{"compound": "MgIr4Zn2Ga", "space_group": "No. 123", "system": "V_Zn^{0} center (site 1 of 2), supercell of 32 atoms", "method": "r2SCAN+SOC", "density of states within about 0.4 eV of the Fermi energy [states/eV per atom]": 0.677}